Calculated properties

HSE06 gives Li-site Sr in LiNbO3-type LiTaO₃ a nearest-neighbor Sr-O distance (charge state +1) of 2.27 Å, an off-centre displacement of the Sr atom at charge +1 of 0.48 Å, a nearest-neighbor Sr-O distance (charge state 0) of 2.27 Å and an off-centre displacement of the Sr atom at charge 0 of 0.51 Å. HSE06 predicts that Be-site Sr in wurtzite BeO has a nearest-neighbor Sr-O distance (charge state +1) of 2.12 Å, an off-centre displacement of the Sr atom at charge +1 of 0.11 Å, a nearest-neighbor Sr-O distance (charge state 0) of 2.14 Å, an off-centre displacement of the Sr atom at charge 0 of 0.05 Å, a nearest-neighbor Sr-O distance (charge state -2) of 2.15 Å and an off-centre displacement of the Sr atom at charge -2 of 0.07 Å. r2SCAN gives Y-site Sr in trigonal YOF (remark: this charge state isn't settled) a nearest-neighbor Sr-O distance (charge state +3) of 2.39 Å and an off-centre displacement of the Sr atom at charge +3 of 0.12 Å. DD-RSH-CAM predicts that Sr on Al's site in MgAl2O4 spinel in Fd-3m has a nearest-neighbor Sr-O distance (charge state +1) of 2.25 Å, an off-centre displacement of the Sr atom at charge +1 of 0.08 Å, a nearest-neighbor Sr-O distance (charge state 0) of 2.25 Å, an off-centre displacement of the Sr atom at charge 0 of 0.07 Å, a nearest-neighbor Sr-O distance (charge state -1) of 2.29 Å and an off-centre displacement of the Sr atom at charge -1 of 0.01 Å.